When MgCdAs8 (P-1) is calculated with r2SCAN+rVV10, the formation energy per atom is -0.18 eV per atom.

We ran r2SCAN on WGe2 (I4/mmm) and found that its formation energy per atom is 0.13 eV per atom.

When MgZrAs2Se6 (R-3m) is calculated with r2SCAN+rVV10, the formation energy per atom is -0.80 eV per atom.

When SrInAlO4 (Pna21) is calculated with r2SCAN, the formation energy per atom is -2.65 eV per atom.

When Sr4CuO5 (I-4) is calculated with r2SCAN, the formation energy per atom is -2.53 eV per atom.

We ran r2SCAN+rVV10 on ScTeI7 (C2/m) and found that its formation energy per atom is -0.70 eV per atom.

When MnSnVO6 (Pca21) is calculated with r2SCAN+U+rVV10, the formation energy per atom is -2.10 eV per atom.

When FeRu3 (Pm-3m) is calculated with r2SCAN, the formation energy per atom is 0.18 eV per atom.

We ran r2SCAN+U on MgVSiO4 (Imma) and found that its formation energy per atom is -2.85 eV per atom.

When Na2Ba5Sr10Si32 (P1) is calculated with r2SCAN, the formation energy per atom is -0.37 eV per atom.

When La2GaP (Cmcm) is calculated with r2SCANh, the formation energy per atom is -1.29 eV per atom.

We ran r2SCAN on AuGaSiO5 (Cmcm) and found that its formation energy per atom is -1.72 eV per atom.